Computed values

Task: estimate the r²SCAN+rVV10 result for the band of the bend of OH bonded to Si (mixed with the Si-O stretch of OH bonded to Si; motion of the slab's own bonds; the 2nd highest in wavenumber of 3 such; one mode per cell) at the reacting site before the step O-H* + (O)2Hf(C5H5)(NMe2)* → (O)3Hf(C5H5)* + HNMe2 (earlier: HfCp(NMe2)3 binds at O-H and loses NMe2 as HNMe2, then the grafted group loses NMe2 as HNMe2 to another O-H) on amorphous SiO₂ with 4.1 OH/nm² (simulation cell of 1.5 nm²) (remark: not checked against measurements; one small patch, and a learned potential made the glass).
Answer: infrared band strength per cell for out-of-plane polarisation 2.0 km/mol